Computed values

r2SCAN+rVV10 predicts that Ca3SbAs [Pnma] has a rigidity modulus of 20 GPa and an E of 51 GPa.
r²SCAN predicts that Zr2AlN [Cmcm] has a rigidity modulus of 102 GPa and an E of 252 GPa.
r²SCAN predicts that MgRu4Al7 [C2] has a rigidity modulus of 85 GPa and an E of 219 GPa.
r²SCAN predicts that HgW2Se2S2 [P-3m1] has a rigidity modulus of 22 GPa and an E of 56 GPa.
r2SCAN+rVV10 predicts that GeO2 [P-3m1] has a rigidity modulus of 50 GPa and an E of 126 GPa. In the lab, GeO2 (amorphous, glass) shows a Young's modulus of 43.3 GPa. In the lab, GeO2 (amorphous, vitreous) shows a shear modulus of 18.1 GPa (298 K).
r²SCAN gives NbO(PO4) [Pca2_1] a rigidity modulus of 54 GPa and an E of 123 GPa.
r²SCAN gives Ag5Ga6O12 [Pmmn] a rigidity modulus of 41 GPa and an E of 113 GPa.
r²SCAN gives Sc4SbSe2 [Cmcm] a rigidity modulus of 35 GPa and an E of 92 GPa.
r2SCAN+rVV10 gives BaMo2O5F4 [P21] a rigidity modulus of 25 GPa and an E of 62 GPa.
r²SCAN gives Sc3InO6 [Pcca] a rigidity modulus of 78 GPa and an E of 205 GPa.
r²SCAN gives Y4GaO6(AsO4) [Cc] a rigidity modulus of 48 GPa and an E of 120 GPa.
GGA-PBEsol predicts that Nb2PSe2 [P6_3/mmc] has a rigidity modulus of 38 GPa and an E of 96 GPa.